Calculated properties

Within HSE06 on r2SCAN+rVV10 geometries, the 180° domain wall on (010) in polar orthorhombic (Pca21) HfO2 (with the tetragonal pattern reversed and the polar layers shifted by half a cell, at +1% biaxial strain across the polar axis) (remark: not checked against measurements) is found to have a γ$_{DW}$ of 412.1 mJ/m² and a barrier to translate the whole wall by one step with each O remaining in its original cation tetrahedron of 214.6 mJ/m².

Within GGA-PBEsol, the 180° domain wall on (100) in polar orthorhombic (Pca21) Hf0.5Zr0.5O2 (with the tetragonal pattern kept and the polar layers shifted by half a cell, cations ordered in planes that alternate along c, at -2% biaxial strain across the polar axis) (remark: not checked against measurements) is found to have a γ$_{DW}$ of 485.3 mJ/m², a barrier to translate the whole wall by one step with each O remaining in its original cation tetrahedron of 4.1 mJ/m² and a change in polarization across the wall, with oxygen staying in its cation tetrahedron of 121.3 μC cm⁻².